ordered In0.5Ga0.5P0.5Sb0.25As0.25 in Cm, no. 8 was studied in r2SCAN+D3(BJ) (remark: doubtful: it includes the strain energy of another functional's geometry), where its formation energy from the elements equals -0.32 eV per atom. W5Mo2 intermetallic in Fmmm, no. 69 (+1.5% biaxial strain in the (100) plane) was studied in SevenNet-0 (machine-learned potential), where its cell volume per atom equals 16.3 Å^3/atom. Within PBE+U, B1 Ca2 Cr2 O7 in P-421m, no. 113 is found to have a max. atomic spin moment m_s of 2.570 μB. Within GGA-PBE, ordered Hf0.5Ti1.5N in Amm2, no. 38 (+1% biaxial strain in the (010) plane, other dimensions held) is found to have a calculated E_g of 0.00 eV. Within GGA-PBEsol, Ti4GeSi7 in C2 (+3% uniaxial strain along [001]) is found to have a length of lattice vector a of 4.754 Å, a b lattice parameter of 8.214 Å, a lattice constant c of 8.787 Å, a density of 4.459 g/cc, an average distance from each atom to its closest neighbor of 2.571 Å and a shortest Si–X distance (X in the first shell) of 2.536 Å. Within GGA-PBEsol, MnCo2B (manganese cobalt boride) in Pnma, no. 62 is found to have a formation energy from the elements of -0.27 eV per atom. LiPbAlAs2 (lithium lead aluminum arsenide) in Pmmm, no. 47 was studied in PBE+D3(BJ) (remark: without LO-TO splitting), where its ω_max(Γ) equals 345 cm^-1. RbYF4 (rubidium yttrium fluoride) in R-3m, no. 166 was studied in GGA-PBEsol, where its cell volume per atom equals 16.7 Å^3/atom. Within GGA-PBE, a two-dimensional (2D) nanosheet of ordered Mg0.5Cd0.5Cl2 (on the lattice of MgZnCl4) is found to have an electron affinity of 3.56 eV. CdSe (cadmium selenide) in Fm-3m, no. 225 (started as Pnma) was studied in r2SCAN+D4 (remark: doubtful), where its N(E) within ~0.4 eV of E_F equals 0.086 states/eV per atom. RuCoNi3Al5 intermetallic in Amm2, no. 38 (+3% uniaxial strain along [010], other dimensions held) was studied in GGA-PBE, where its N(E) within ~0.2 eV of E_F equals 0.474 states/eV per atom, its spin polarization ratio near the Fermi energy equals -7.24 %, its max. atomic spin moment m_s equals 0.655 μB, its energy relative to the unstrained structure equals 9.895 meV/atom and its applied uniaxial stress (σ > 0 for tension) equals 8.450 GPa. Within DFT-LDA, Mn2CoPt intermetallic in P4/mmm, no. 123 (on the lattice of Mn2CoNi) is found to have a net magnetization of 1.68 μB per atom. Within MACE-MPA-0 (machine-learned potential), ordered Mg0.8Cd0.2O in I4/m, no. 87 is found to have a lowest optical-branch frequency at the BZ center (negative for an imaginary mode) of 152.4 cm^-1. beta-GaS in P63/mmc (on the lattice of GaSe) was studied in r2SCAN+D3(BJ), where its average distance from each atom to its closest neighbor equals 2.385 Å and its average of the 3 shortest interatomic distances from the S site equals 2.385 Å. Mo3 S5 Ta1 Te3 in Pm, no. 6 was studied in MS2, where its N(E) within ~0.4 eV of E_F equals 0.306 states/eV per atom. Within PET-OMat-S (machine-learned potential), Fe3AlH (iron aluminum hydride) in Pm-3m, no. 221 is found to have a cell volume per atom of 10.0 Å^3/atom. Cs3CdBr5 (cesium cadmium bromide) in I4/mcm, no. 140 was studied in TPSS, where its calculated minimum vertical band gap equals 3.410 eV. Within MACE-MPA-0 (machine-learned potential), KBiNb2O6 (potassium bismuth niobium oxide) in Pmm2, no. 25 is found to have a cell volume per atom of 13.9 Å^3/atom. Within vdW-DF2, TiMoAl4 intermetallic in F222, no. 22 is found to have a net magnetization of 0.04 μB per atom. Within GGA-PBE, LiBiTi2O6 (lithium bismuth titanium oxide) in Pmm2, no. 25 is found to have a K_0 of 65 GPa. Al1 As4 B3 in Imm2, no. 44 was studied in GFN1-xTB (tight binding) (remark: doubtful: the average over energy may be far from the value at the Fermi level itself, and can even change the other way), where its N(E) within ~0.4 eV of E_F equals 0.153 states/eV per atom. Within AM05, BaPbTi2O6 (barium lead titanium oxide) in Pmm2, no. 25 (remark: doubtful: it relaxed to a cell whose proportions differ from the given one's by over 8%) is found to have a harmonic mean of the directional hole effective masses of 1.188 m0. rutile SnO2 was studied in SevenNet-0 (machine-learned potential), where its K_0 equals 168 GPa. In experiments on it, the bulk modulus is 212.3 GPa (adiabatic). Within r²SCAN, Mo2W3 in C2/m is found to have a N(E) within ~0.2 eV of E_F of 0.446 states/eV per atom.